Computed values

| Crystal | Space group | Case | Functional | Remark | Result |
|---|---|---|---|---|---|
| Ba2AlNbO6 | Fm-3m | Ba vacancy | r²SCAN with HSE06 band edges | further charges may be stable | charge-state transition level (2+/1-) referenced to the VBM 0.51 eV; charge-state transition level (2+/1-) under the CBM 3.97 eV; charge-state transition level (1-/2-) referenced to the VBM 0.59 eV; charge-state transition level (1-/2-) under the CBM 3.89 eV |
| CuAu-I ordered In$_{0.5}$Ga$_{0.5}$As | - | gallium–arsenic divacancy, an ordered alloy | HSE | - | charge-state transition level (0/2-) referenced to the VBM 0.45 eV; charge-state transition level (0/2-) under the CBM 0.18 eV |
| Nd1 S2 Tl1 | #166 | magnesium replacing neodymium | r²SCAN+rVV10 with HSE06 band edges | 4f levels left out | charge-state transition level (0/1-) referenced to the VBM 0.01 eV; charge-state transition level (0/1-) under the CBM 2.15 eV |
| CrVO4-type indium phosphate | - | indium interstitial | r²SCAN with HSE06 band edges | further charges may be stable | charge-state transition level (3+/1+) referenced to the VBM 3.06 eV; charge-state transition level (3+/1+) under the CBM 1.40 eV |